Crystal & System & Method & Remark & Passivation reaction energy (negative if exothermic) exchanging atoms with black P and Si (Fermi level at mid-gap of GaN) [eV] \\
\hline
N_3≡P configuration, P substituting for the dangling-bond Si, near the interface of Si3N4 on the polar GaN faces & interface 2, GaN (000-1) (N face)/amorphous Si3N4, d = 5.1 Å into the Si3N4 & HSE06 & one site in one model; not checked against measurements & -0.22 \\